Formula & Symmetry & System & Functional & Remark & Result & experiment \\
\hline
Zn$_{3}$MgSeSTe$_{2}$ & C2 & - & hybrid DFT (HSE06) & - & Se–neighbour distance averaged over the 4 closest atoms 2.529 Å; S–neighbour distance averaged over the 4 closest atoms 2.423 Å & - \\
MnFe4Co2 & Fmm2 & Ga substituting for Co (site 2 of 2), 12.5% Ga & DFT (PBEsol) & - & N(E) within ~0.4 eV of E$_{F}$ 1.099 states/eV per atom; spin polarization near the Fermi level -3.20 %; total magnetic moment per cell 50.47 Bohr magnetons; maximum atom-resolved spin moment 2.537 Bohr magnetons & - \\
monoclinic Ti$_{5}$MnIr$_{6}$ & P2/m & Hf-for-Ti substitution (next to 8 Ir and 4 Ti), on 1 of 10 sublattice sites & DFT (r2SCAN) & not the ground state & N(E) within ~0.4 eV of E$_{F}$ 0.579 states/eV per atom; spin polarization near the Fermi level -3.16 %; total magnetic moment per cell 9.189 Bohr magnetons; maximum atom-resolved spin moment 3.995 Bohr magnetons & - \\
monoclinic K$_{2}$HOBr & P2$_{1}$/m & (1 0 0) slab, 12.6 Å thick & DFT-LDA & - & computed E$_{g}$ (direct) 3.281 eV & - \\
monoclinic Zr$_{3}$Pd$_{4}$Ge$_{2}$Si$_{2}$ & C2/m & neutral Zr vacancy (6-fold site), 33 atoms/cell & DFT (PBEsol) & - & N(E) within ~0.4 eV of E$_{F}$ 0.381 states/eV per atom & - \\
2H-WTe$_{2}$ & - & - & rev-vdW-DF2 & - & electron effective mass 0.42 m_e & - \\
tetragonal Sr$_{2}$Ca$_{2}$Bi$_{2}$S & I4/mmm & (1 0 0) slab, 12.9 Å thick & WC & - & WF 2.67 eV & - \\
tetragonal Hf$_{5}$PtZn$_{4}$ & P4/mmm & (1 0 1) slab, 9.7 Å thick & DFT-LDA & - & N(E) within ~0.2 eV of E$_{F}$ 0.874 states/eV per atom & - \\
Zr3AlCN & P-3m1 & neutral Zr vacancy (next to 3 C), 36-atom cell, from the pure elements & DFT-LDA & doubtful: it includes the strain energy of another functional's geometry & defect formation enthalpy ΔH$_{f}$ 6.00 eV & - \\
Hf3TiS3Se5 & Pm & sheet, 1 layer & rVV10 & - & energy of cleavage 0.39 J m-2 & - \\
sphalerite-type CdSe & - & - & BLYP & - & hole effective mass (harmonic mean over directions) 0.121 m_e & CdSe (P63mc): hole mass = 0.6 m_e \\
tetragonal RhSn$_{2}$ & I4/mcm & - & WC & - & N(E) within ~0.4 eV of E$_{F}$ 0.390 states/eV per atom & - \\
Sr$_{2}$In$_{2}$O$_{5}$ & - & (100) surface slab, around 14 Å in thickness, indices relative to the ordered structure's axes, outermost Sr exchanged for Ca & DFT (r2SCAN) & - & ionization potential 4.68 eV & - \\
trigonal CsTlTe & P3m1 & (11$\bar{2}$0) slab, 9.9 Å thick & HISS+SOC & - & ionization potential 3.85 eV & - \\
rhombohedral KLi$_{2}$Au$_{3}$P$_{2}$ & R$\bar{3}$m & - & SCAN0 & doubtful & computed bandgap energy 1.03 eV & - \\
monoclinic MgZnSnO$_{4}$ & Cm & neutral Sn vacancy (6-fold site), 28 atoms/cell & DFT (PBEsol) & - & total magnetic moment per cell 4 Bohr magnetons; maximum atom-resolved spin moment 0.533 Bohr magnetons & - \\